Computed values

According to DFT-HSE06, Be1 Hg3 S4 (space group I-42m) (+1% (001) biaxial strain) has a strain normal to the (001) plane of -1.312 %. At the DFT-r2SCAN level, Cd2 Ge1 Se4 (space group I-42m) (+0.8% (001) biaxial strain) shows a strain normal to the (001) plane of -1.102 %. According to DFT-r2SCAN, Ga2 In1 N4 Y1 (space group I-4) (-1.2% (001) biaxial strain) has a strain normal to the (001) plane of 1.899 %. According to DFT-r2SCAN, ordered Hg0.5Zn0.5Te (space group P-4m2) (+3% (001) biaxial strain) has a strain normal to the (001) plane of -3.792 %.